Calculated properties

The band of the bend of OH bonded to Si (mixed with the Si-O stretch of OH bonded to Si; motion of the slab's own bonds; the higher in wavenumber of 2 such; one mode per cell) at the reacting site before the step O-H* + Si2Cl6 → O-Si(SiCl3)Cl2* + HCl (SiCl3 = trichlorosilyl) on OH-terminated amorphous SiO2 (4.1 OH nm⁻²) (1.5 nm² supercell) was studied in GGA-PBEsol (remark: not checked against measurements; one small patch, and a learned potential made the glass; less sure, as it couples to atoms that were held), where its surface-normal component of the infrared intensity per cell equals 76 km/mol.